{"formula": "HgI₃", "sg": "C2", "xc": "r²SCAN+rVV10", "hydrostatic bulk modulus [GPa]": 10.3}
{"formula": "Bi₃ScSe₆", "sg": "P2₁/m", "xc": "r²SCAN+rVV10", "hydrostatic bulk modulus [GPa]": 39.2}